We ran DD-PBE0 on HSE06 geometries on a Zn vacancy in wurtzite ZnO (charge +1, spin 3/2, about C3v symmetry, nucleus: Zn with 4 O at 1.91 to 2.00 Å, 3.29 Å from the atom with the most spin, mean of 3 alike) and found that its quadrupole coupling eQVzz/h of ⁶⁷Zn is -11.6 MHz and its net spin on the atom (in its Voronoi cell) is 0.001 electrons.
We ran r2SCAN on r2SCAN+rVV10 geometries on a surface O atom (bonded to Si, and to Ge of the adsorbate; 0.4 Å below the adsorbate-free surface's top heavy atom) beside the adsorbed product of the step Ge-O-H* + HfCl4 → Ge-O-HfCl3* + HCl (earlier: GeCl4 binds at O-H and loses Cl as HCl, then H2O replaces the grafted group's Cl with OH, releasing HCl (three times)) on (101)-oriented α-cristobalite SiO2 with a single-silanol surface concentration of 4.9 × 10¹⁴ cm⁻² (0.61 nm⁻² coverage) (remark: the product may have lower forms) and found that its Bader charge of O (ground state) is -1.49 e and its Bader charge of O (with the core hole, counting its charge) is -0.85 e.
When a C atom (in CH3In; bonded to 3 H and In) of reacted InMe3 (split into CH3In (on W) and 2 × CH3 (on W)) on bare W(110) surface (0.88 nm⁻² coverage) is calculated with PBEsol ΔSCF on r2SCAN+rVV10 geometries (remark: its lab check passed, but had no case like this; other products may be lower; a charge-transfer final state, so the main line may lie higher), the core-level C 1s binding energy (from the Fermi level, calibrated to one measured line) is 283.72 eV.
We ran rev-vdW-DF2 on the loss of one F atom from adsorbed BF3 to the Ru(0001) surface, leaving BF2* and F* (remark: not checked against measurements) and found that its reaction energy (each species adsorbed separately) is 0.52 eV.
We ran PBE0-D3(BJ)//ωB97X-D3(BJ) on the gas-phase ion-pair formation e⁻ + nPrNH2 → CH3CH2CHNH2⁺ + H⁻ + e⁻ (parent molecule: propylamine) (remark: not checked against measurements) and found that its thermochemical threshold energy at 0 K is 8.71 eV.
When a neutral P atom interacting with a neutral Os atom in vacuum (lowest state found, E(AB) − E(A) − E(B)) is calculated with scalar-relativistic CCSD(T) (remark: not checked against measurements; lacks spin-orbit coupling, which matters here), the interaction energy (1.5 Å apart) is 7.124 eV, the interaction energy (1.6 Å apart) is 2.018 eV, the interaction energy (1.8 Å apart) is -2.755 eV and the interaction energy (2 Å apart) is -3.740 eV.
When TiO2 (anatase) (monodomain I41/amd phase under (100) epitaxial strain of 0%, referred to ideal anatase axes, fixed-strain response at 0 K) is calculated with r2SCAN+rVV10 with PBEsol's Born charges and ε∞ (remark: this method missed its lab check), the permittivity between fields of ±1 MV/cm (normal to the film) is 57.4, the polarization induced by 1 MV/cm (normal to the film) is 4.99 μC/cm² and the energy density stored at 1 MV/cm (normal to the film) is 2.48 J/cm³.
When the reaction Si-O + H2O → Si-OH + H-O of one molecule with one Si-O bond in amorphous Si4O5N2 (at one 1.61 Å bond picked as typical, with the attacked Si bonded to 3 O and 1 N, and the leaving O to 2 Si at an angle of 149° to the bond) is calculated with rev-vdW-DF2 on r2SCAN+rVV10 geometries (remark: not checked against measurements; a learned potential made the glass), the energy of the molecule beside the bond before it reacts (relative to the free gas and the empty glass) is -0.02 eV.